Crystal & Method & Result \\
\hline
P-3m1 Sc2C(0001) on Fddd TiSi2(111) & r2SCAN+rVV10 & interfacial work of separation 2.91 J/m2; shortest interfacial contact distance 2.67 Å; ΔΦ (Sc2C relative to TiSi2) -0.365 eV \\
gallium nitride (10-10) (P6_3mc)/silicon triboride (110) (Imma) interface & r2SCAN+rVV10 with HSE06 band edges & VBM of GaN relative to SiB3 -0.748 eV; CBM of GaN relative to SiB3 0.262 eV \\
molybdenum(100) (Im-3m) on top of titanium monosilicide (210) (Pnma) & r2SCAN+rVV10 & interfacial work of separation 3.98 J/m2; shortest interfacial contact distance 2.39 Å; ΔΦ (Mo relative to TiSi) -0.432 eV \\
lead iodide (0001) (P6_3mc) [4H polytype]/Ag3PSe4(010) (Pmn2_1) interface & r2SCAN+rVV10 with HSE06 band edges & VBM of PbI2 relative to Ag3PSe4 -0.820 eV; CBM of PbI2 relative to Ag3PSe4 0.0506 eV \\